DFT results

[r2SCAN] Hf12C8As3 (P63/mcm): crystallographic density Dx = 12.07 g cm⁻³, formation energy with respect to competing phases = 32 meV atom⁻¹, cohesive energy = 7.45 eV/atom, electronic DOS g(EF) = 0.27 per eV per atom
[r2SCAN] ordered Rb2Ba0.5Ca1.5ZrO5 (C2, #5): crystallographic density Dx = 4.82 g cm⁻³, formation energy with respect to competing phases = 54 meV atom⁻¹, cohesive energy = 5.35 eV/atom
[r2SCAN] Zr9Ce3C8N4 (Pmm2, #25): crystallographic density Dx = 7.01 g cm⁻³, formation energy with respect to competing phases = 47 meV atom⁻¹, cohesive energy = 7.19 eV/atom, electronic DOS g(EF) = 0.33 per eV per atom
[PBEsol] RbZr2OTe2 (P4/mmm): crystallographic density Dx = 5.65 g cm⁻³, formation energy with respect to competing phases = 43 meV atom⁻¹, electronic DOS g(EF) = 0.26 per eV per atom
[r2SCAN] HfLu3N4 (R-3m, #166): crystallographic density Dx = 12.37 g cm⁻³, formation energy with respect to competing phases = 11 meV atom⁻¹, cohesive energy = 6.87 eV/atom, electronic DOS g(EF) = 0.14 per eV per atom
[r2SCAN] Ga2Nb2TaC2 (P6_3/mmc, #194): crystallographic density Dx = 8.77 g cm⁻³, formation energy with respect to competing phases = 22 meV atom⁻¹, cohesive energy = 6.50 eV/atom, electronic DOS g(EF) = 0.29 per eV per atom
[r2SCAN+rVV10] WTa2O8 (Cmcm, #63): crystallographic density Dx = 7.36 g cm⁻³, formation energy with respect to competing phases = 79 meV atom⁻¹, cohesive energy = 7.11 eV/atom
[revTPSS] Ni5B4 (P2_1/m, #11): crystallographic density Dx = 7.70 g cm⁻³, electronic DOS g(EF) = 0.41 per eV per atom
[r2SCAN] PbFCl-type calcium chloride fluoride: crystallographic density Dx = 3.06 g cm⁻³, formation energy with respect to competing phases = -28 meV atom⁻¹, cohesive energy = 4.94 eV/atom
[r2SCAN] ZrO2 (Pca21): crystallographic density Dx = 5.99 g cm⁻³, formation energy with respect to competing phases = 17 meV atom⁻¹, cohesive energy = 7.52 eV/atom; vs experiment: ZrO2 (phase not stated): density 5.75 g/cm³ (293 K), cohesive energy 7.573 eV per atom (heats of formation)
[r2SCAN] Bi25BO40 (P23, #195): crystallographic density Dx = 9.25 g cm⁻³, formation energy with respect to competing phases = 29 meV atom⁻¹, cohesive energy = 3.98 eV/atom
[r2SCANh] Sn2Ga17In18P35 (Pmm2, #25), spin-unpolarized: crystallographic density Dx = 4.56 g cm⁻³
[r2SCAN] sulvanite-type copper tantalum telluride: crystallographic density Dx = 6.91 g cm⁻³, formation energy with respect to competing phases = -91 meV atom⁻¹, cohesive energy = 3.92 eV/atom
[r2SCAN] Zn36SiSe35 (P31m, #157): crystallographic density Dx = 5.22 g cm⁻³, formation energy with respect to competing phases = 37 meV atom⁻¹, cohesive energy = 2.82 eV/atom, electronic DOS g(EF) = 0.00 per eV per atom
[r2SCAN+rVV10] LiN3O4·2H2O (C2/c): crystallographic density Dx = 1.92 g cm⁻³, formation energy with respect to competing phases = 154 meV atom⁻¹, cohesive energy = 3.76 eV/atom
[r2SCAN] Al5Co (I4/mcm, #140): crystallographic density Dx = 3.51 g cm⁻³, formation energy with respect to competing phases = 30 meV atom⁻¹, cohesive energy = 4.01 eV/atom, electronic DOS g(EF) = 0.25 per eV per atom
[r2SCAN] Ir2Co8Mn5Si5 (I4/m, #87): crystallographic density Dx = 9.22 g cm⁻³, formation energy with respect to competing phases = 1 meV atom⁻¹, cohesive energy = 5.10 eV/atom, electronic DOS g(EF) = 0.25 per eV per atom
[r2SCAN+rVV10] ordered Mg0.5Cd0.5Te (I-42d, #122): crystallographic density Dx = 4.79 g cm⁻³, formation energy with respect to competing phases = 3 meV atom⁻¹, cohesive energy = 2.81 eV/atom
[r2SCAN] HfTiWGa4 (I-4m2): crystallographic density Dx = 10.23 g cm⁻³, formation energy with respect to competing phases = 66 meV atom⁻¹, cohesive energy = 4.70 eV/atom, electronic DOS g(EF) = 0.25 per eV per atom
[r2SCAN] Zn5Be16Pd3H (R3m, #160), spin-unpolarized: crystallographic density Dx = 5.51 g cm⁻³, cohesive energy = 3.48 eV/atom, electronic DOS g(EF) = 0.169 per eV per atom
[r2SCAN] SnNi8P24 (Pm-3, #200): crystallographic density Dx = 4.57 g cm⁻³, formation energy with respect to competing phases = 62 meV atom⁻¹, cohesive energy = 3.95 eV/atom, electronic DOS g(EF) = 0.58 per eV per atom
[r2SCAN] GdBS3 (Pna2_1, #33): crystallographic density Dx = 4.48 g cm⁻³, formation energy with respect to competing phases = 5 meV atom⁻¹, cohesive energy = 5.22 eV/atom
[r2SCANh] V7NbAg7GdO8F32 (P1, #1): crystallographic density Dx = 4.74 g cm⁻³, formation energy with respect to competing phases = 24 meV atom⁻¹
[r2SCAN] Sc2NF (P6_3/mmc, #194): crystallographic density Dx = 4.09 g cm⁻³, formation energy with respect to competing phases = 244 meV atom⁻¹, cohesive energy = 5.71 eV/atom, electronic DOS g(EF) = 0.20 per eV per atom
[r2SCAN+U] Mg24Zn4CrV3O32 (I4/mmm): crystallographic density Dx = 4.26 g cm⁻³, formation energy with respect to competing phases = 68 meV atom⁻¹
[r2SCAN+U] WKO3 (Pm-3m, #221): crystallographic density Dx = 7.39 g cm⁻³, formation energy with respect to competing phases = 20 meV atom⁻¹, electronic DOS g(EF) = 0.19 per eV per atom
[r2SCAN] Ga2ZnSiN4 (Pmn2_1, #31): crystallographic density Dx = 5.55 g cm⁻³, formation energy with respect to competing phases = 1 meV atom⁻¹, cohesive energy = 4.68 eV/atom
[r2SCAN+U] Mg21V2O24 (P2/m): crystallographic density Dx = 3.72 g cm⁻³, formation energy with respect to competing phases = 23 meV atom⁻¹
[PBEsol] W9Ta2As (P4/nmm, #129): crystallographic density Dx = 18.16 g cm⁻³, formation energy with respect to competing phases = 84 meV atom⁻¹, electronic DOS g(EF) = 0.36 per eV per atom
[r2SCAN] Hf6Pd7Al16 (Fm-3m): crystallographic density Dx = 8.00 g cm⁻³, formation energy with respect to competing phases = -28 meV atom⁻¹, cohesive energy = 5.04 eV/atom, electronic DOS g(EF) = 0.22 per eV per atom
[r2SCAN+rVV10] Sn2MgCa2Li2Te6 (R-3m, #166): crystallographic density Dx = 4.94 g cm⁻³, cohesive energy = 3.49 eV/atom
[r2SCAN+U] Ti2MnO6 (Pnnm, #58): crystallographic density Dx = 4.52 g cm⁻³, formation energy with respect to competing phases = 10 meV atom⁻¹